{"compound": "Mg6InAl", "space_group": "P4/mmm", "method": "optB88-vdW", "V/N [Å^3/atom]": 21.7}
{"compound": "Na3WO3F3", "space_group": "#146", "system": "+1.2% uniaxial strain parallel to [0001]", "method": "LDA", "strain energy [meV per atom]": 0.212, "uniaxial stress (+ tensile, − compressive) [GPa]": 0.668}
{"compound": "AlB4N5", "space_group": "#44", "system": "(001) in-plane biaxial strain of +2%", "method": "r2SCAN", "V/N [Å^3/atom]": 6.9}
{"compound": "PdCuMg2", "space_group": "#123", "method": "rev-vdW-DF2", "heat of formation [eV per atom]": -0.31}
{"compound": "Rb2AuCuSe2", "space_group": "C2/m", "method": "MS2", "calculated minimum direct band gap [eV]": 1.527}
{"compound": "VMnAl", "space_group": "#107", "method": "TM", "V/N [Å^3/atom]": 12.6}
{"compound": "Ag2In", "space_group": "#227", "method": "HISS", "remark": "without LO-TO splitting", "highest optical phonon frequency at Γ [cm-1]": 232}
{"compound": "La2AuGe", "space_group": "#225", "method": "HSE06", "calculated band gap [eV]": 0.00}
{"compound": "KRb3BeP2", "space_group": "R3m", "method": "r2SCAN+D3(BJ)-ATM", "electron band mass [m0]": 0.33}
{"compound": "CuGePS", "space_group": "#160", "method": "HISS", "V/N [Å^3/atom]": 18.6}
{"compound": "Hf3ScTi4As4", "space_group": "#107", "method": "PBEsol", "elastic stiffness coefficient c33 [GPa]": 280.8, "elastic stiffness coefficient c44 [GPa]": 90.27, "Poisson's ratio νH in the Hill approximation": 0.262, "longitudinal wave velocity of the polycrystalline aggregate [km/s]": 5.402, "aggregate shear-wave velocity VS [km/s]": 3.067, "Debye temperature from elastic constants [K]": 395.7}
{"compound": "WAl", "space_group": "P63/mmc", "method": "SCAN", "V/N [Å^3/atom]": 15.1}
{"compound": "ordered Ba0.5Sr0.5", "space_group": "#194", "method": "WC", "heat of formation [eV per atom]": 0.01}
{"compound": "NbMoN", "space_group": "#129", "method": "rVV10", "N(E) within ~0.2 eV of EF [states/eV per atom]": 0.330}
{"compound": "PdAu", "space_group": "#51", "method": "PET-OMAD-S (machine-learned potential)", "G_VRH [GPa]": 53.62, "aggregate Young's modulus Y (VRH) [GPa]": 146.4, "Poisson's ratio νH in the Hill approximation": 0.366, "longitudinal wave velocity of the polycrystalline aggregate [km/s]": 3.975, "aggregate shear-wave velocity VS [km/s]": 1.830, "Debye temperature from elastic constants [K]": 245.0}
{"compound": "ordered In0.25Al0.75N", "space_group": "#156", "system": "at a pressure of 16 GPa", "method": "r2SCAN", "relative volume change [%]": -7.096}
{"compound": "ordered GeS0.5Te0.5", "space_group": "#8", "system": "(001) in-plane biaxial strain of +0.5%", "method": "r2SCAN", "remark": "doubtful: it relaxed to a cell whose proportions differ from the given one's by over 8%", "strain energy [meV per atom]": 0.193, "average in-plane stress (tensile positive) [GPa]": 0.246}
{"compound": "rock-salt ZnO", "space_group": "#225", "measured": "ZnO (hexagonal, P63mc): thermal conductivity 54 W/(m K) (300 K, mean over crystal axes)", "method": "PBEsol", "Tr(κL)/3 at 300 K [W m⁻¹ K⁻¹]": 9.630, "average κL at 300 K (isotopically pure) [W m⁻¹ K⁻¹]": 9.756}
{"compound": "SiGe3S4Se4", "space_group": "P1", "method": "PET-OMAD-S+D3(BJ) (machine-learned potential)", "heat of formation [eV per atom]": -0.37}
{"compound": "InAsS3Se", "space_group": "#1", "method": "r2SCAN", "mass density [g/cm³]": 3.691, "average nearest-neighbor distance [Å]": 2.257, "a [Å]": 5.844, "b-axis length [Å]": 5.951, "lattice constant c [Å]": 6.254, "mean In-site bond distance (CN = 4) [Å]": 2.525}
{"compound": "Sn2Ge2RuP4", "space_group": "#1", "method": "PET-MAD-S 1.6 (machine-learned potential)", "G_VRH [GPa]": 59.16, "aggregate Young's modulus Y (VRH) [GPa]": 147.2, "maximum phonon frequency at Γ (simulation cell) [cm-1]": 378.5, "alloy formation enthalpy from the P1 parent compounds Ge4RuP4 and Sn4RuP4 [meV per atom]": 37.72, "Poisson's ratio νH in the Hill approximation": 0.244, "longitudinal wave velocity of the polycrystalline aggregate [km/s]": 5.603}
{"compound": "Cu4SSeTe2", "space_group": "P3m1", "method": "MACE-MPA-0 (machine-learned potential)", "lowest zone-center optical phonon frequency (negative if imaginary) [cm-1]": 32.47}
{"compound": "Nb2GaP", "space_group": "#166", "method": "BLYP", "N(E) within ~0.2 eV of EF [states/eV per atom]": 0.655, "Fermi velocity averaged over the Fermi surface [10⁵ m/s]": 3.796}
{"compound": "ordered Al0.5Ga0.5Sb0.25As0.75", "space_group": "#25", "system": "(001) in-plane biaxial strain of -0.75%", "method": "LDA", "strain energy [meV per atom]": 0.940, "average in-plane stress (tensile positive) [GPa]": -0.824}
{"compound": "BaSrN2Cl", "space_group": "#2", "method": "r2SCAN", "mass density [g/cm³]": 4.412, "average nearest-neighbor distance [Å]": 2.118, "a [Å]": 4.209, "b-axis length [Å]": 7.007, "lattice constant c [Å]": 7.806, "average distance between Sr and its 5 nearest neighbours [Å]": 2.670}
{"compound": "TiCuZnAl", "space_group": "#47", "method": "rSCAN", "N(E) within ~0.2 eV of EF [states/eV per atom]": 0.639, "Fermi velocity averaged over the Fermi surface [10⁵ m/s]": 3.864}
{"compound": "In2GaBSbP3", "space_group": "Pmm2", "method": "PET-OMAD-S (machine-learned potential)", "G_VRH [GPa]": 31.59, "aggregate Young's modulus Y (VRH) [GPa]": 82.77, "maximum phonon frequency at Γ (simulation cell) [cm-1]": 609.0, "alloy formation enthalpy from the Pmm2 parent compounds In2GaBSb4 and In2GaBP4 [meV per atom]": -1.644, "Poisson's ratio νH in the Hill approximation": 0.310, "empirically predicted hardness HV [GPa]": 4.771}
{"compound": "Lu2NbBiO8", "space_group": "#5", "method": "r2SCAN", "static dielectric constant κ": 26.2}
{"compound": "rhombohedral KNbO3", "space_group": "#160", "system": "(11-20) in-plane biaxial strain of +0.8%", "method": "WC", "calculated band gap [eV]": 2.31}
{"compound": "CaAsPN4", "space_group": "Cc", "method": "LDA", "remark": "doubtful: it includes the strain energy of another functional's geometry", "heat of formation [eV per atom]": -0.66}
{"compound": "roquesite (CuInS2)", "system": "(100) in-plane biaxial strain of -1%", "method": "r2SCAN", "strain energy [meV per atom]": 1.001, "average in-plane stress (tensile positive) [GPa]": -0.761}
{"compound": "Co2SbAsSe2", "space_group": "#4", "method": "PBEsol", "electron band mass [m0]": 3.05}